Simulation summary

RPBE on r²SCAN geometries predicts that interstitial Na in TiTaN2 (I41/amd) (an ordered alloy) (remark: not checked against measurements; it pushes an atom of Ti off its site) has a dissolution energy of Na, referenced to bulk Na of 8.34 eV. HSE gives a gallium dopant on an aluminum site complexed with a lanthanum dopant on an aluminum site (Ga_{Al}–La_{Al}) in corundum (aluminum oxide) (charge +1, spin 1/2, about C1 symmetry, nucleus: O with 2 Al at 1.89 to 1.94 Å, 1 Ga at 1.94 Å, 1 O at 2.13 Å and 1 La at 2.22 Å, 2.13 Å from the atom with the most spin) a smallest-magnitude principal value of the ¹⁷O hyperfine tensor of -14.4 MHz, a principal component of A(¹⁷O) with the second-largest magnitude of -15.5 MHz, a principal component of A(¹⁷O) with the largest absolute value of -177 MHz and an A_iso^core(¹⁷O) of 45.2 MHz. ωB97M-V/SMD//B3LYP-D4 with no outer waters gives the aqueous conversion of [Au(C3H2O4)2]⁻ (square planar, singlet, ligand bound by 4 carboxyl O) to [Au(C3H2O4)(C3H3O4)(OH)]⁻ (square planar, singlet, ligand bound by 3 carboxyl O, protonated at carboxyl O) (balanced by liquid water; ligand, in any protonation state: malonate) (remark: not checked against measurements) a standard-state Gibbs free energy change (25 °C) of 7.2 kJ/mol. r²SCAN on HSE06 geometries predicts that a Re-on-Sn substitution in rutile SnO2 (charge +2, spin 1/2, about D2h symmetry, nucleus: O with 3 Sn at 2.06 to 2.07 Å, 3.61 Å from the atom with the most spin, mean of 4 alike) has a ¹⁷O NQCC of 6.46 MHz and a spin density integrated over the atom's Voronoi cell of 0.001 electrons.